Calculated properties

According to HSE06, monoclinic beryllium diphosphide (1 1 0) (#15) (terminated by 2 P, with BeP beneath, from the bulk band edges) has an E<sub>vac</sub> − E<sub>VBM</sub> of 6.02 eV.

At the r2SCAN level, orthorhombic perovskite TbRhO<sub>3</sub> (0 0 1) (terminated by 2 O, with O beneath) shows a surface formation energy of 1.89 J m⁻².

According to r2SCAN, the (011) surface of CdAsP (I212121) (ending in half a plane of Cd over As) has a surface formation energy of 0.70 J m⁻².

According to r²SCAN+rVV10 on a learned potential's paths, Ba migration by the vacancy mechanism in Ba3SiS5 (Pnma) (charge: 2, path: the easiest that leads in all three directions) has a migration energy for three-dimensional diffusion of 1.41 eV.

According to r²SCAN with HSE06 band edges, an Al vacancy in orthorhombic Al4 Ca1 S7 (#31) (4b site (0.25, 0.84, 0.73)) has a transition level (-/3-) above E<sub>v</sub> of 2.60 eV and a transition level (-/3-) below E<sub>c</sub> of 1.91 eV.

At the r²SCAN+rVV10 with HSE06 band edges level, Sb substituting for Ge in monoclinic Cd1 Cu2 Ge1 S1 Te3 (#8) shows an emission FWHM at 300 K for hole capture in charge state 0 of 0.19 eV.

At the r2SCAN level, orthorhombic Al5 Au1 Ba1 Pt1 (1 0 0) (#44) (Al5 Au1 Ba1 Pt1-terminated, with Al5 Au1 Ba1 Pt1 beneath) shows an electron work function of 4.01 eV.

At the r2SCAN level, monoclinic KSm(SO<sub>4</sub>)<sub>2</sub>·H<sub>2</sub>O (1 1 0) (#14) (O-terminated, with KO and KH beneath, from the bulk band edges) (remark: 4f levels left out) shows an EA of 1.02 eV.